Q: What does RPBE + transition-state theory with a kT/h prefactor give for a regular Hf-O bond in the near-interface region of HfSiO4 on the (001) surface of Si (1.4 Å into the amorphous HfSiO4 from interface 1, the upper (001) face of Si against HfSiO4, total charge 0, reaction: Hf-O + H2 → Hf-H + H-O) (remark: one path at one site in one model; not checked against measurements)?
A: The decadic logarithm of the forward rate constant in 1/s, corrected for zero-point energy, at 125 °C is -22.2, the decadic logarithm of the forward rate constant in 1/s, corrected for zero-point energy, at 400 °C is -7.6, the log10 k_−1 (k_−1 in s⁻¹, reverse step, ZPE-corrected) at 125 °C is 10.1 and the log10 k_−1 (k_−1 in s⁻¹, reverse step, ZPE-corrected) at 400 °C is 11.5.